Simulation summary

monoclinic HfO₂ [P2₁/c, monoclinic], tin substituting for hafnium (Sn_Hf), charge -1, spin 1/2, about C1 symmetry, nucleus: O with 3 Hf at 2.11 to 2.18 Å, 2.51 Å from the atom with the most spin; r2SCAN on HSE06 geometries (remark: this charge is never the stable one); e²qQ/h for ¹⁷O: 1.05 MHz; site spin magnetisation (Voronoi-cell integration): 0.050 electrons